Calculated properties

a single Bi adatom on Fe(100); RPBE; nearest Fe neighbor distance in the transition-state geometry of the most favorable hop: 2.64 angstrom; perpendicular height at the transition state for the most favourable hop, referenced to the clean surface's highest atom: 2.29 angstrom; q$_{Bader}$ at the saddle point of the easiest hop: -0.21 e; absolute value of the Hirshfeld-projected spin moment on the adatom, easiest-hop TS: 0.29 μ_B